compound & space group & system & functional & result \\
\hline
Y$_{5}$Ge$_{4}$ (100) surface & Cmce & - & r2SCAN & specific surface energy 1.10 J/m2 \\
SnSbTe3 & R-3 & elements: metals & r2SCAN+rVV10 & lowest antisite pair formation energy -0.14 eV \\